Simulation summary

Task: estimate the PBE+U result for MgV2Nb2O9 (Cmc2_1).
Answer: average volume per atom 11.3 Å3/atom

Q: What does GGA-PBE give for InCuAl2O4 (P-6m2)?
A: The ΔEf is -2.08 eV per atom.

Task: estimate the GLLB-SC result for Al3SbAs2 (P3m1) (-3% equibiaxial strain in (0001)).
Answer: calculated lowest direct band-gap energy E_dir 1.329 eV

Q: What does HSE06@PBE give for MgZn5O6 (P3m1)?
A: The calculated lowest direct band-gap energy E_dir is 2.802 eV.